Relaxed structures from a DFT study of a free-standing 0.78 nm diameter [110] nanowire of W2N (I41/amd); 24 atoms per repeat

They can include metastable forms, forms that only their symmetry keeps from distorting, and reference structures, such as a clean host or a free molecule. Many lattices were held, and may come from another functional.

A wire (8 N and 16 W atoms), relaxed in PBEsol:
24
Lattice="6.0761 0 0 0 17.9 0 0 -8.95 15.5018" pbc="T F F"
N 1.446 3.486 4.127
N 4.505 5.635 4.244
W 2.967 4.546 4.697
W 6.013 4.527 4.686
W 1.544 5.941 6.349
W 1.619 3.039 6.486
W 4.409 3.147 6.54
N 3.071 1.677 6.631
W 4.476 6.044 6.568
N 2.95 7.313 6.64
N 0.005 4.46 6.664
W 2.789 4.526 8.316
N 5.039 2.423 8.538
N 1.284 5.998 8.469
W 2.972 1.888 8.589
W 3.127 7.16 8.639
W 5.972 4.336 8.688
W 5.752 7.126 8.732
W 0.475 1.47 9.255
W 4.419 3.202 10.412
W 1.596 3.251 10.483
W 1.716 5.832 10.486
W 4.568 5.816 10.466
N 3.117 4.557 11.317

A wire (8 N and 16 W atoms), relaxed in PBEsol:
24
Lattice="6.0761 0 0 0 17.9 0 0 -8.95 15.5018" pbc="T F F"
N 1.523 3.385 4.22
N 4.59 5.573 4.198
W 0.022 4.491 4.673
W 3.081 4.452 4.685
W 4.423 3.035 6.315
W 1.626 5.815 6.528
N 3.048 1.562 6.613
W 1.613 3.012 6.555
N 6.015 4.351 6.638
W 4.475 5.922 6.565
N 2.985 7.241 6.603
W 3.264 4.392 8.336
W 2.925 1.703 8.524
N 4.688 2.838 8.509
N 1.096 6.38 8.522
W 0.058 4.557 8.64
W 3.086 7.066 8.579
W 0.357 1.815 8.912
W 5.642 7.409 9.094
W 1.626 5.683 10.436
W 1.718 3.164 10.461
W 4.532 3.276 10.512
W 4.433 5.787 10.481
N 3.049 4.491 11.424

A wire (8 N and 16 W atoms), relaxed in r2SCAN:
24
Lattice="6.0761 0 0 0 17.9 0 0 -8.95 15.5018" pbc="T F F"
N 1.388 3.565 4.095
N 4.515 5.739 4.146
W 2.965 4.657 4.603
W 5.946 4.612 4.718
W 1.792 3.059 6.186
W 1.487 5.945 6.383
W 4.401 6.17 6.507
W 4.401 3.162 6.608
N 2.868 7.382 6.62
N 3.045 1.681 6.747
N 0.155 4.15 6.659
W 2.941 4.579 8.272
N 5.19 2.287 8.438
N 1.297 5.996 8.469
W 5.704 7.121 8.643
W 3.102 7.228 8.629
W 2.855 1.963 8.744
W 5.95 4.309 8.706
W 0.353 1.403 9.577
W 4.426 3.122 10.408
W 1.721 5.725 10.448
W 4.594 5.804 10.432
W 1.576 3.215 10.634
N 3.16 4.526 11.353

A wire (8 N and 16 W atoms, net moment 0.7 μB), relaxed in r2SCAN:
24
Lattice="6.0761 0 0 0 17.9 0 0 -8.95 15.5018" pbc="T F F"
N 1.387 3.569 4.09
N 4.513 5.735 4.15
W 2.963 4.651 4.607
W 5.947 4.612 4.719
W 1.79 3.056 6.194
W 1.489 5.949 6.382
W 4.402 6.173 6.51
W 4.405 3.161 6.606
N 2.87 7.386 6.615
N 3.047 1.68 6.747
N 0.155 4.151 6.661
W 2.941 4.581 8.265
N 5.192 2.284 8.433
N 1.302 6.002 8.467
W 5.703 7.124 8.638
W 3.098 7.245 8.624
W 2.856 1.962 8.744
W 5.943 4.313 8.706
W 0.343 1.403 9.581
W 4.424 3.121 10.407
W 1.723 5.706 10.448
W 4.598 5.807 10.431
W 1.582 3.206 10.638
N 3.163 4.522 11.359
